## Pb3Ga (#194), +2% biaxial strain in the (0001) plane
SCAN results
remark: doubtful
energy relative to the unstrained cell: 5.739 meV/atom

## CuZr (Cm), -3% biaxial strain in the (010) plane
PET-OMAD-S (machine-learned potential) results
energy relative to the unstrained cell: 12.43 meV/atom
mean in-plane stress, positive in tension: -4.098 GPa

## zinc-blende BP, +2.4% biaxial strain in the (001) plane, other dimensions held
DFT-PBE results
energy relative to the unstrained cell: 16.33 meV/atom
mean in-plane stress, positive in tension: 8.984 GPa

## CdCa3Rb4Cl12 (#229), +0.75% uniaxial strain along [001]
DFT (LDA) results
energy relative to the unstrained cell: 0.266 meV/atom
uniaxial stress, positive in tension: 0.511 GPa

## Ba2TiSnO6 (P4/mmm), +2% biaxial strain in the (001) plane, other dimensions held
DFT-PBEsol results
energy relative to the unstrained cell: 12.17 meV/atom
mean in-plane stress, positive in tension: 6.917 GPa

## SnSi2CGe2 (#8), +1.2% biaxial strain in the (001) plane
PET-MAD-S 1.6 (machine-learned potential) results
energy relative to the unstrained cell: 2.917 meV/atom
mean in-plane stress, positive in tension: 1.972 GPa

## AgLiNa6S4 (#12), -1% biaxial strain in the (010) plane
PET-OMat-S (machine-learned potential) results
energy relative to the unstrained cell: 0.787 meV/atom
mean in-plane stress, positive in tension: -0.543 GPa

## Pd2GeSi (#31), +0.75% uniaxial strain along [001]
SevenNet-0 (machine-learned potential) results
energy relative to the unstrained cell: 0.175 meV/atom
uniaxial stress, positive in tension: 0.482 GPa

## GaAl3O6 (#148), +1% biaxial strain in the (0001) plane
PET-MAD-S 1.6 (machine-learned potential) results
energy relative to the unstrained cell: 2.945 meV/atom
mean in-plane stress, positive in tension: 5.273 GPa

## In2Ga3As5 (R3m), +3% biaxial strain in the (0001) plane, other dimensions held
PW91 results
energy relative to the unstrained cell: 18.21 meV/atom
mean in-plane stress, positive in tension: 3.431 GPa

## WNbSi4 (#38), -1.2% biaxial strain in the (010) plane
DFT-PBEsol results
remark: doubtful
energy relative to the unstrained cell: 4.183 meV/atom

## WSe2, 2D slab, +2.4% biaxial strain in its plane
DFT-PBE results
energy relative to the unstrained cell: 15.73 meV/atom
mean in-plane stress, positive in tension: 3.164 N/m